MgSrBa2(1 1 0) surface (P4/mmm, tetragonal), 12.2 Å thick film
functional: hybrid DFT (HSE06)
E_vac − E_F: 2.53 eV

Zr5AlC2 (P-6m2), Zn substituting for Al, 1 in 4
functional: BEEF-vdW
energy of substitution: 0.62 eV

AlCo6Ta (P-6m2, hexagonal), neutral antisite Ta on the Co sublattice (site 2 of 2), 24-atom simulation cell, with respect to the elemental phases
functional: r²SCAN+rVV10
remark: doubtful: it includes the strain energy of another functional's geometry
E_form: 0.40 eV

MgCaSb2(1 0 0) surface (Pmmn, orthorhombic), 8.7 Å thick film
functional: DFT (PBEsol)
surface energy σ: 0.73 J m-2